Simulation summary

K₂CdGe₂F₁₂ in #81, gap: G0W0; the Bethe-Salpeter equation (on r²SCAN's bands); BSE binding energy of the lowest singlet exciton 2.276 eV; first bright exciton energy above S_1 282 meV; energy spacing from the lowest singlet exciton (S_1) to the first nondark one 0.000 meV; total oscillator strength of the lowest bright exciton 0.12 per nm³; lowest bright exciton oscillator strength for optimally polarised light 0.2 per nm³; exciton singlet–triplet splitting 518.5 meV
PbSb2O6-type SrSb2O6 in P-31m; the Bethe-Salpeter equation (on r²SCAN's bands); BSE binding energy of the lowest singlet exciton 0.743 eV; exciton singlet–triplet splitting 204.3 meV
RbNaO in #129; the Bethe-Salpeter equation (on r²SCAN's bands); BSE binding energy of the lowest singlet exciton 0.513 eV; first bright exciton energy above S_1 0.000 meV; total oscillator strength of the lowest bright exciton 1.82 per nm³; lowest bright exciton oscillator strength for optimally polarised light 2.7 per nm³
RbNaTiO₃ in #15, gap: G0W0; the Bethe-Salpeter equation (on r²SCAN's bands); BSE binding energy of the lowest singlet exciton 1.786 eV; first bright exciton energy above S_1 0.000 meV; energy spacing from the lowest singlet exciton (S_1) to the first nondark one 0.000 meV; total oscillator strength of the lowest bright exciton 0.17 per nm³; lowest bright exciton oscillator strength for optimally polarised light 0.5 per nm³; exciton singlet–triplet splitting 54.9 meV
K₂GeSi₃O₉ in #176, gap: G0W0; the Bethe-Salpeter equation (on r²SCAN's bands); BSE binding energy of the lowest singlet exciton 0.973 eV; first bright exciton energy above S_1 303 meV; energy spacing from the lowest singlet exciton (S_1) to the first nondark one 303 meV; total oscillator strength of the lowest bright exciton 0.29 per nm³; lowest bright exciton oscillator strength for optimally polarised light 0.9 per nm³; exciton singlet–triplet splitting 233.8 meV
sodium antimonite in #15; the Bethe-Salpeter equation (on r²SCAN's bands); BSE binding energy of the lowest singlet exciton 0.260 eV; energy spacing from the lowest singlet exciton (S_1) to the first nondark one 151 meV; exciton singlet–triplet splitting 73.6 meV
SrZnCl₄ in #88; the Bethe-Salpeter equation (on r²SCAN's bands); BSE binding energy of the lowest singlet exciton 0.922 eV; first bright exciton energy above S_1 0.000 meV; total oscillator strength of the lowest bright exciton 3.58 per nm³; lowest bright exciton oscillator strength for optimally polarised light 5.4 per nm³; exciton singlet–triplet splitting 415.5 meV
Zn(OH)2 in P-3m1; the Bethe-Salpeter equation (on r²SCAN's bands); BSE binding energy of the lowest singlet exciton 0.517 eV; exciton singlet–triplet splitting 61.1 meV